| Formula | Case | Functional | Remark | Result |
|---|---|---|---|---|
| bare (-111) surface of monoclinic HfO₂ | etch step *HfBr + HBr(g) → *HfBr-Br + H (on 1 O) (HBr splitting its H-Br bond; once the site has reacted with 1 HBr), 1.31 nm² surface cell | HSE06-D3(BJ)//r2SCAN+rVV10 | not checked against measurements | adsorption energy before reaction (negative if bound) -0.81 eV |
| (001)-oriented silicon with a chemisorbed hydrogen adlayer (2×1 reconstruction) | reaction SiH3CH3(g) + H* → SiH2CH3* + H2(g) (exchange with a surface group; the two bonds swap partners) at a surface Ge atom next to Ge, 2.36 nm² supercell | HSE06-D3(BJ)//r2SCAN+rVV10 | not checked against measurements | adsorption energy before reaction (negative if bound) -0.35 eV; reaction energy (from the separated reactants to the separated products) -0.42 eV; reaction energy (from the separated reactants to the adsorbed products, before desorption) -0.46 eV; desorption energy of the gaseous product 0.04 eV |
| (001)-oriented silicon with a chemisorbed hydrogen adlayer (2×1 reconstruction) | reaction GeH3(g) + H* → GeH4(g) (abstraction by a radical) at a surface Si atom, 2.36 nm² supercell | HSE06-D3(BJ)//r2SCAN+rVV10 | not checked against measurements | adsorption energy before reaction (negative if bound) -0.35 eV; reaction energy (from the separated reactants to the separated products) -0.28 eV; reaction energy (from the separated reactants to the adsorbed products, before desorption) -0.54 eV; desorption energy of the gaseous product 0.26 eV |
| β-Si3N4(0001) with 6.0 NH2 and 6.0 NH per nm² | reaction Ru(chd)(CO)3 → Ru(chd)(CO)2* + CO (neutral ligand's displacement; chd = 1,3-cyclohexadiene), 1.50 nm² cell | ωB97M-V//r2SCAN+rVV10 | not checked against measurements | adsorption energy before reaction (negative if bound) -0.63 eV; reaction energy (from the separated reactants to the separated products) 0.23 eV; reaction energy (from the separated reactants to the separated products, at the best site found) 0.13 eV; reaction energy (from the separated reactants to the adsorbed products, before desorption) 0.15 eV; desorption energy of the gaseous product 0.08 eV |